{"formula": "a-InGaZnO4 (low density, 5.53 g/cc)", "case": "H atom (neighbours In at 1.81 Å (which has 4 O), Zn at 1.83 Å (4 O); nearest O at 2.47 and 2.67 Å) at an O vacancy holding two H (charge 0; as two H on metals; the missing O was bonded to 4 In; nearest metals In at 2.1 Å, In at 2.3 Å, In at 2.3 Å, In at 2.5 Å and Zn at 3.5 Å)", "xc": "HSE06 on r2SCAN geometries", "remark": "such values missed their lab check, which had only other elements; a learned potential made the glass; the structure isn't a minimum in HSE06", "C_Q (e²qQ/h) of ²H [MHz]": 0.066, "EFG asymmetry parameter η": 0.13}
{"formula": "amorphous phase of In-Ga-Zn-O with 10:1:1 cation stoichiometry", "case": "H atom (of a hydroxyl; nearest O at 0.983 and 1.83 Å; its O has In at 2.08 Å (which has 5 O), In at 2.21 Å (6 O)) at interstitial H (charge -1; as a hydroxyl; nearest metals In at 2.5 Å, In at 2.8 Å, In at 2.8 Å, Ga at 2.8 Å and Zn at 2.9 Å)", "xc": "LAK on r2SCAN geometries", "remark": "such values missed their lab check, which had only other elements; a learned potential made the glass; it may ionize in a larger cell; metals trap two of the electrons, and in HSE06 such forms are almost never as stable as charge +1; includes a lasting rearrangement of the glass", "C_Q (e²qQ/h) of ²H [MHz]": 0.236, "EFG asymmetry parameter η": 0.07}
{"formula": "amorphous phase of In-Ga-Zn-O with 1:4:1 cation stoichiometry", "case": "H atom (neighbours Ga at 1.53 Å (which has 4 O); nearest O at 2.50 and 2.63 Å) at an O vacancy holding one H (charge -1; as H on metal; the missing O was bonded to 1 In and 2 Ga; nearest metals Ga at 1.7 Å, In at 1.8 Å, Ga at 2.3 Å, Ga at 3.2 Å and Ga at 3.3 Å)", "xc": "r²SCAN", "remark": "such values missed their lab check, which had only other elements; a learned potential made the glass; metals trap two of the electrons, and in HSE06 such forms are almost never as stable as charge +1", "C_Q (e²qQ/h) of ²H [MHz]": 0.086, "EFG asymmetry parameter η": 0.03}
{"formula": "amorphous phase of In-Ga-Zn-O with 1:3:6 cation stoichiometry", "case": "H atom (neighbours Zn at 1.67 Å (which has 3 O), In at 1.91 Å (5 O); nearest O at 2.54 and 2.81 Å) at interstitial H (charge -1; as H on metal; nearest metals Zn at 1.7 Å, In at 1.9 Å, Zn at 2.8 Å, Zn at 2.9 Å and Zn at 3.2 Å)", "xc": "LAK on r2SCAN geometries", "remark": "such values missed their lab check, which had only other elements; a learned potential made the glass; usually not the lowest form at this charge", "C_Q (e²qQ/h) of ²H [MHz]": 0.067, "EFG asymmetry parameter η": 0.23}